An Al atom (in C2H6AlO3; bonded to O and C, and to 3 O of the surface) of the adsorbed product of the step O-AlMe2* + O3 → O-AlMe(OOOMe)* (earlier: AlMe3 monomer binds at O-H and loses Me as CH4) on hydroxylated α-Al2O3(0001), with 15.3 bridging OH per nm² (coverage 0.73 per nm²) was studied in HSE06 ΔSCF on r2SCAN+rVV10 geometries (remark: not checked against measurements; the product may have lower forms), where its Al 2p3/2 core-level shift vs. Al bonded to 3 C in gas-phase Al(CH3)3 equals -1.92 eV.